Q: What does DFT-r2SCAN give for La2Ir4NiGe3 (P-4m2)?
A: The density of states N(E) averaged over approximately E_F ± 0.4 eV is 0.614 states/eV per atom.

Q: What does DFT-r2SCAN give for arsenic on the platinum site in Pt2Al3 (P-3m1) (1 in 18)?
A: The density of states N(E) averaged over approximately E_F ± 0.4 eV is 0.218 states/eV per atom.

Q: What does rev-vdW-DF2 give for a neutral Al vacancy (next to 5 Ag and 7 Al) in Ag3Al5 (P2/m) (32-atom cell)?
A: The density of states N(E) averaged over approximately E_F ± 0.4 eV is 0.336 states/eV per atom.

Task: estimate the DFT-HSE06 result for a neutral vacant hafnium site in Sc2Hf2N3 (P-1) (28-atom cell).
Answer: density of states N(E) averaged over approximately E_F ± 0.4 eV 0.257 states/eV per atom

Q: What does DFT-HSE06 give for La2NbIr4Ge3 (P-4m2)?
A: The density of states N(E) averaged over approximately E_F ± 0.4 eV is 0.458 states/eV per atom.

Q: What does DFT-HSE06 give for zinc on the nickel site (next to 4 Al and 8 Ni) in Ni5Al3 (Cmmm) (1 in 20)?
A: The density of states N(E) averaged over approximately E_F ± 0.4 eV is 0.329 states/eV per atom.

Q: What does DFT-HSE06 give for nickel on the niobium site in 1T-niobium diselenide (11.1% Ni)?
A: The density of states N(E) averaged over approximately E_F ± 0.4 eV is 0.388 states/eV per atom.

Q: What does DFT-r2SCAN give for zinc on the magnesium site in SrCa3Mg (Pm-3m) (1 in 6)?
A: The density of states N(E) averaged over approximately E_F ± 0.4 eV is 0.989 states/eV per atom.

Task: estimate the PBEsol+U result for UOTe (P4/nmm) (remark: doubtful).
Answer: density of states N(E) averaged over approximately E_F ± 0.4 eV 0.138 states/eV per atom and spin polarization P close to the Fermi level 34.76 %

Q: What does r2SCAN+SOC give for a neutral vacant tantalum site (site 1 of 2) in ZrTa3C4 (Pmmm) (32-atom cell) (remark: doubtful)?
A: The density of states N(E) averaged over approximately E_F ± 0.4 eV is 0.243 states/eV per atom.

Q: What does DFT-PBEsol give for Sr3PtIn3Sn2 (P-62m)?
A: The density of states N(E) averaged over approximately E_F ± 0.4 eV is 0.435 states/eV per atom.

Q: What does mBEEF give for germanium on the platinum site in L10 NiPt (1 in 16) (remark: doubtful: the cells may be in different spin or electronic states, so their differences needn't come from the stated change)?
A: The density of states N(E) averaged over approximately E_F ± 0.4 eV is 0.676 states/eV per atom, the spin polarization P close to the Fermi level is -46.58 %, the total magnetization of the cell is 20.36 Bohr magnetons and the largest local spin magnetic moment μ_spin is 1.098 Bohr magnetons.

Task: estimate the DFT-HSE06 result for Pd2Se3 (Pbcn).
Answer: density of states N(E) averaged over approximately E_F ± 0.4 eV 0.419 states/eV per atom

Q: What does vdW-DF3-opt1 give for Zr2TaS5Te (Cm)?
A: The density of states N(E) averaged over approximately E_F ± 0.4 eV is 0.404 states/eV per atom.

Q: What does HISS give for bismuth on the scandium site in BaScO3 (Pm-3m) (1 in 8)?
A: The density of states N(E) averaged over approximately E_F ± 0.4 eV is 0.532 states/eV per atom.

Task: estimate the DFT-PBEsol result for a neutral magnesium-on-palladium antisite (site 5 of 5) in Mg3Pd12Al (P4/mmm) (32-atom cell).
Answer: density of states N(E) averaged over approximately E_F ± 0.4 eV 0.719 states/eV per atom